Within r²SCAN, Hf4V4Si3Ge in Amm2 is found to have a mean separation ⟨d⟩ between silicon and its 9 closest neighbors of 2.646 Å.